First-principles data

crystal; symmetry; system; method; remark; result
titanium at the coincidence-site-lattice interface between copper (111) and tantalum-terminated rock-salt TaN(111); -; most stable site, solute coverage 1 atom per 0.72 nm², 13:9 coincidence cell, 13.9° rotation, TaN strained -2.3% and -2.3%; DFT (r2SCAN); "an idealized interface, with no sites tried inside the TaN; the partner has distorted"; "smallest Ti-Cu spacing around the Ti solute 2.49 Å; smallest Ti-Ta spacing around the Ti solute 2.67 Å; Bader charge of the Ti solute 1.27 e; Hirshfeld spin moment of the Ti solute 0.00 μ_B; Voronoi volume of the Ti solute 13.3 Å3"
amorphous ternary oxide containing indium and gallium in a mole ratio of 1 to 1; -; O atom (bonded to 2 In and 2 Ga at 2.00 to 2.36 Å), defect-free, melt-quenched sample 6; LAK on r2SCAN geometries; "such values missed their lab check; a learned potential made the glass"; oxygen-17 quadrupolar coupling C_Q -3.26 MHz
hydroxylated (1̄11) surface of monoclinic HfO₂ with 2.3 terminal and 2.3 bridging OH groups per nm²; -; Br atom (bonded to Si) of intact adsorbed SiBr4, adsorption density 0.76 nm⁻²; HSE06 ΔSCF on r2SCAN+rVV10 geometries; "not checked against measurements; partly dissociated, with a bond stretched by over 18%; at best metastable, as a reacted form is lower"; EB(Br 3d5/2) − EB(Br 3d5/2, Br bonded to Si in SiBr₄ gas) -2.68 eV
amorphous In-Ga-Zn-O (In:Ga:Zn = 2:1:3); -; "O atom (bonded to 2 In and 2 Zn; 3.09 Å from the defect) at an O vacancy holding two H (charge +2; as one H on metal and a hydroxyl; the missing O was bonded to 3 In and 1 Zn; nearest metals In at 2.1 Å, In at 2.1 Å, Zn at 2.5 Å, In at 2.6 Å and Zn at 3.2 Å)"; HSE06 on r2SCAN geometries; "such values missed their lab check; a learned potential made the glass"; oxygen-17 quadrupolar coupling C_Q -1.02 MHz
surface step SiI₃N(CH₃)₂* → N(CH₃)₂* + SiI₃* on molybdenum/silicon-terminated tetragonal MoSi₂(110); -; -; harmonic transition-state theory on optB88-vdW//rev-vdW-DF2; the same calculation in rev-vdW-DF2 missed its lab check on barriers; "log10 of the forward rate constant in s⁻¹ at 200 °C 1.6; log10 of the forward rate constant in s⁻¹ at 300 °C 3.6; log10 of the forward rate constant in s⁻¹ at 400 °C 5.0; log10 of the reverse rate constant in s⁻¹ at 300 °C, per site at unit coverages 0.1; log10 of the reactive uptake coefficient per gas-surface collision at T = 300 °C 0.0"
lone Al adatom on stepped Os(0001) at the B step (triangular microfacet); -; -; DFT-PBEsol; the same calculation in r2SCAN+rVV10 missed its lab check on barriers; "activation energy for adatom hopping on the upper terrace 0.256 eV; edge-diffusion activation barrier at the lower step edge (hop mechanism) 0.237 eV; step-edge crossing barrier for a downward hop, referenced to the adatom at the upper edge 0.392 eV; Ehrlich–Schwöbel barrier via hopping (saddle-point energy at the step minus that on the terrace) 0.292 eV"
hydroxylated wurtzite ZnO(0001) surface with 5.6 OH per nm² in bridge sites; -; "Br atom (in Br3Sn; bonded to Sn) of the adsorbed product of the step O-H* + SnBr4 → O-SnBr3* + HBr, adsorption density 0.92 nm⁻²"; HSE06 ΔSCF on r2SCAN+rVV10 geometries; "not checked against measurements; the slab has an unscreened polarization field; the product may have lower forms; less sure, as electrons probably drifted into a level that the hole pulls down"; EB(Br 3d5/2) − EB(Br 3d5/2, Br bonded to Sn in SnBr₄ gas) -3.39 eV
gas-phase reaction MoCl₃F + HF → MoCl₂F₂ + HCl; -; -; ωB97M-V//ωB97X-D3(BJ); -; "Eckart-barrier tunneling enhancement factor at the highest saddle point at 100 °C 1; Eckart-barrier tunneling enhancement factor at the highest saddle point at 200 °C 1; Eckart-barrier tunneling enhancement factor at the highest saddle point at 300 °C 1; Eckart-barrier tunneling enhancement factor at the highest saddle point at 400 °C 1"
unmodified nickel (111); -; ordered monolayer of the phosphonic acid C11H25O3P (R-PO(OH)2 → RPO3H* + ½ H2, R = undecyl), 4.81 molecules per square nanometre, with 1 in the computational cell; r2SCAN+rVV10 on rev-vdW-DF2 geometries; "this kind of calculation missed its lab check; such changes were mostly too negative"; work function shift ΔΦ on coating -1.21 eV
pristine surface of amorphous Al₂O₃; -; "surface Al atom (bonded to 3 O, and to S of the adsorbate; 0.2 Å below the adsorbate-free surface's top heavy atom) beside intact adsorbed EtSH, adsorption density 0.90 nm⁻²"; HSE06 ΔSCF on r2SCAN+rVV10 geometries; "its lab check passed, but had no case like this; one small patch, and a learned potential made the glass; its calibration, in a metal, may not carry over; at best metastable, as a reacted form is lower"; binding energy Eb of the aluminum 2p3/2 level with respect to the vacuum level of the surface without adsorbates (calibrated to one measured line) 79.29 eV
SiO₂/Si₀.₇₅Ge₀.₂₅(110) strained to Si; -; "interstitial H (charge -1; 0.1 Å into the Si0.75Ge0.25 from the interface; nearest its centre are H at 0.0 Å, Si at 1.5 Å and O at 2.3 Å) in a stack"; PBEsol on HSE06 geometries; "atoms' shifts narrowly missed their lab check; one small model of the interface"; "mean defect-induced chemical shift of the silicon 2p binding energy (initial state, 2 atoms, lower-valued of 2 environments at 3.7 Å from the defect centre) -0.33 eV; change in Si 2p binding energy on introducing the defect (initial-state model, single atom, higher in value of 2 kinds of site 3.7 Å from the defect centre) -0.20 eV; defect-induced O 1s core-level binding-energy shift without final-state effects, for an individual atom 3.7 Å from the defect centre -0.30 eV"
near-interfacial V_N (H added) in Si₃N₄/Si(001); -; depth in a-Si₃N₄ = 2.1 Å, relative to interface 1; HISS; "one site in one model; a metastable level in HSE06; the passivant doesn't stay bonded at the defect; the defect moves or rebonds away from this site; the same calculation in HSE06 missed its lab check"; Fermi energy relative to the Si VBM at which charge states +2 and +1 are equally stable 1.32 eV
amorphous phase of La₂Si₂O₇; -; reaction La-O + CH3OH → La-OCH3 + H-O of one molecule with one La-O bond, one bond selected for low TS and product energies, r = 2.16 Å, CN(attacked La) = 6 O, CN(leaving O) = 3 La, angles to the bond at the leaving atom 127° and 138°; rev-vdW-DF2 on r2SCAN+rVV10 geometries; "barely checked against measurements; a learned potential made the glass; other bonds change too; probably about 0.2 eV too low, to judge by coupled cluster on molecules; the search is unsure in glasses with a metal; the attacked bond doesn't fully break"; ETS (vs. free gas + empty glass) -0.14 eV
Ti(cyclo[CCHCHCHCH])Cl3 adsorbed on Si/Ti-terminated C54-TiSi2(131) (axes a < b < c); -; -; rev-vdW-DF2; "an adsorbate's ring lies on the surface, and has nearly left its metal; close to its periodic image, so may depend on the cell's size; some starts fell apart, so it may be short-lived"; "longest C-C bond length in the adsorbate 1.48 Å; longest Ti–Cl bond in the adsorbed species 2.42 Å"
4H-silicon carbide; -; silver at the silicon position, 4H polytype, charge -3, on the Si site with 4 C at 1.88 to 1.89 Å, atom: Si with 4 C at 1.79 to 1.91 Å, 3.2 Å from the defect; PBEsol ΔSCF on r2SCAN geometries; "such values missed their lab check; the frozen core may make Si's shifts 10 to 20% too large"; "Si 2p core-level shift relative to the same site in the perfect crystal -1.40 eV; Si 2p XPS chemical shift vs. the mean of all silicon sites in the defect-free crystal -1.38 eV"
splitting of CCHCHCO* into co-products CHCHC* and CO* on the (111) face of platinum; -; -; rev-vdW-DF2; not checked against measurements; reaction energy with each species adsorbed separately -0.48 eV
amorphous ternary oxide containing gallium and zinc in a mole ratio of 1 to 1; -; "O atom (bonded to 1 Ga and 3 Zn; 3.17 Å from the defect) at an O vacancy (charge +2; the missing O was bonded to 2 Ga and 1 Zn; nearest metals Ga at 2.0 Å, Ga at 2.1 Å, Zn at 2.5 Å, Ga at 3.3 Å and Ga at 3.4 Å)"; DFT (r2SCAN); "such values missed their lab check; a learned potential made the glass"; "oxygen-17 quadrupolar coupling C_Q -3.62 MHz; ηQ 0.39"
HZO (HfZrO₄); Pc, monoclinic; silicon at the hafnium position neighboring silicon at the hafnium position, polar orthorhombic phase, Hf and Zr in alternate (001) planes, charge +1, spin 1/2, about C1 symmetry, nucleus: Zr with 7 O at 2.09 to 2.29 Å, 3.7 Å from the atom with the most spin; hybrid DFT (HSE06); a lower, rearranged state exists; "CQ(⁹¹Zr) 33.0 MHz; quadrupolar asymmetry parameter ηQ 0.87; atomic spin population (Voronoi partitioning) 0.000 electrons; net s-electron spin within the atom's projector augmented-wave sphere -0.001 electrons; d-orbital spin population in the atom's PAW sphere -0.001 electrons"
niobium diboride (NbB₂); P6/mmm, hexagonal; chlorine interstitial, ground-state site, Cl source: HCl, by-product: H₂; PBEsol on rescaled r2SCAN geometries; "not checked against measurements; the real crystal is probably full of vacancies, unlike this ideal one; the small cell strains the interstitial, raising its energy"; "solution energy without ZPE correction 11.98 eV; energy of solution corrected for zero-point vibrations using r2SCAN frequencies 12.02 eV"
Ru(0001) (clean); -; band of the Mo-Cl stretch of Cl bonded to Mo and Ru (one mode per cell) at the reacting site before the step MoCl3* → MoCl2* + Cl* (earlier: MoCl5 dissociates at its bond to Cl, then the fragment gives Cl to the face), cell area 1.0 nm²; DFT-PBEsol; other bonds also changed, which the equation doesn't show; avg. bond length (stretching bonds) 2.331 Å
clean, distorted cubic TaN(100) surface; -; C atom (bonded to F and 2 C, and to Ta of the surface) of intact adsorbed hexafluorobutadiene, adsorption density 0.65 nm⁻²; PBEsol ΔSCF on r2SCAN+rVV10 geometries; "not checked against measurements; the thin slab distorts; the surface is metastable, as it has a lower form; the slab is probably too thin, so it may be 0.4 eV off; at best metastable, as a reacted form is lower"; core-level C 1s binding-energy shift (relative to C bonded to 2 C and F in gaseous C4F6, after adding the adsorbate-free surface's work function) -3.71 eV
B substituting for Si at the metastable form of the coincidence interface of Si-terminated NiSi2(111) with O-terminated α-quartz SiO2(0001); -; one impurity atom per 0.88 nm², near-coincidence match of 7:4 surface cells, in-plane rotation 19.1°, misfit accommodated by straining SiO₂ 2.4% and 2.4%; RPBE; "not checked against measurements; an idealized interface, with no sites tried inside the SiO2; the partner has distorted; the clean interface may be only metastable"; lowest segregation energy, referenced to a substitutional site in bulk NiSi₂ (negative values favour segregation) -1.12 eV
amorphous In-Ga-Zn oxide (In:Ga:Zn = 3:2:1); -; "O atom (bonded to 1 In and 2 Ga; 3.11 Å from the defect) at an O vacancy (charge 0; the missing O was bonded to 1 In and 2 Ga; nearest metals Ga at 1.5 Å, Ga at 1.7 Å, In at 2.7 Å, Ga at 3.3 Å and Zn at 3.6 Å)"; HSE06 on r2SCAN geometries; "such values missed their lab check; a learned potential made the glass; the sign means little, as η is near 1"; oxygen-17 quadrupolar coupling C_Q 4.74 MHz
zirconium nitride (ZrN); Fm3̄m, cubic; bromine interstitial, Br_N plus the kicked-out N atom, p_HBr = p_H₂ = 1 bar, competing compounds not considered; DFT (r2SCAN); "not checked against measurements; the small cell strains the interstitial, raising its energy"; "common logarithm of the equilibrium Br-to-host atom ratio in solid solution at 100 °C -132.7; common logarithm of the equilibrium Br-to-host atom ratio in solid solution at 400 °C -75.8; common logarithm of the equilibrium Br-to-host atom ratio in solid solution at 800 °C -49.3"
pristine AlN(101̄0); -; ordered monolayer of the thiol C2H6S (R-SH → RS* + H*, R = ethyl, H* on a surface anion), 3.24 molecules per square nanometre, with 1 in the computational cell; rev-vdW-DF2; this kind of calculation missed its lab check; monolayer height, measured from the uncoated surface's highest atom to the molecules' highest atom with H omitted 3.7 Å
bare Ge(100), with buckled dimers (p(2×2)); -; "O atom (in MoO2; bonded to Mo) of the adsorbed product of the step MoO2Cl* → MoO2* + Cl* (earlier: MoO2Cl2 dissociates at its bond to Cl), coverage 0.78 per nm²"; r2SCAN+rVV10; the product may have lower forms; "O–Mo bond length 1.69 Å; vertical position with respect to the top non-H surface atom prior to adsorption 0.6 Å"
substitutional nitrogen (N_O) with additional fluorine near the a-SiO₂/a-InGaZnO₄ heterointerface; -; depth in a-InGaZnO₄ = 6.5 Å, relative to interface 1; hybrid DFT (HSE06); "one site in one model; a metastable level; the glass itself may hold the carrier; includes a wider rearrangement of the stack; its depth differs with its charge; this method missed its lab check"; thermodynamic transition level ε(0/-1) relative to the valence band maximum of amorphous InGaZnO₄ 2.38 eV
α-cristobalite SiO₂(101) with a single-silanol density of 4.9 nm⁻²; -; "band of the O-H stretch of weakly hydrogen-bonded OH bonded to Si (the 2nd highest in wavenumber of 3 such; one mode per cell) at the reacting site after the step O-H* + HfI4 → O-HfI3* + HI, cell area 1.6 nm²"; rev-vdW-DF2; "such values missed their lab check in r2SCAN+rVV10; the product may have lower forms"; harmonic frequency 3568 1/cm
CH₄* ⟶ CH₃* + H* on a 5.2 nm⁻² CH₃-precovered, Si-terminated NiSi₂(111) surface; -; surface cell area 1.15 nm²; harmonic transition-state theory on optB88-vdW//rev-vdW-DF2; the same calculation in rev-vdW-DF2 missed its lab check on clean surfaces' barriers; "log10 of the forward rate constant in s⁻¹ at 200 °C -8.1; log10 of the forward rate constant in s⁻¹ at 300 °C -4.9; log10 of the forward rate constant in s⁻¹ at 400 °C -2.7; log10 of the reverse rate constant in s⁻¹ at 300 °C, per site at unit coverages -3.2; log10(sr) at 300 °C, with sr the reactive sticking coefficient without blocking by the layer -15.7"
oxygen vacancy near the HfO₂/Ge(001) interface; -; 4.6 Å into the amorphous HfO2 from interface 1, the upper (001) face of Ge against HfO2, at a site bonded to 3 Hf, Fermi level at the VBM of Ge, against O2 molecules; HISS; "one site in one model; includes a wider rearrangement of the stack; a lower structure may be missing; not checked against measurements"; ΔHf (q = +2) 0.69 eV
surface reaction SiI₃N(C(CH₃)(NCH₃))(CH₃)(ads) → Me-amd(ads) + SiI₃(ads) on CoSi₂(110) (Co/Si termination); -; Me-amd: N,N'-dimethylacetamidinate; optB88-vdW//rev-vdW-DF2; "not checked against measurements; a lower, chelated state may have been missed"; reaction energy with each species adsorbed separately -2.01 eV
gaseous NbCl5(OMe2); -; name: pentachloro(dimethyl ether)niobium; ωB97M-V//ωB97X-D3(BJ); -; "Nb 4d contribution to the orbital occupied by the extra electron at the optimized anion geometry 68 %; Cl 3p contribution to the orbital occupied by the extra electron at the optimized anion geometry 26 %; residual weight of the relaxed anion's extra-electron orbital after projecting out the occupied free-atom shells 6 %; rms radius of the added electron's orbital at the anion equilibrium geometry 1.6 Å"